Computed values

[DFT-HSE06] BaTiAs2O8 in C2/m: ΔHf = -2.2 eV atom⁻¹
[DFT-HSE06] NaSrAs in #216: calculated band gap = 2.0 eV
[DFT-PBEsol] V₈NiPd in #65 (remark: doubtful: the cell and its end members may not have kept one structure): mixing energy relative to V₄Pd and V₄Ni in the I4/mmm structure = 14.85 meV per atom
[r²SCAN+SOC] VTiGe₄ in #12: ΔHf = -0.1 eV atom⁻¹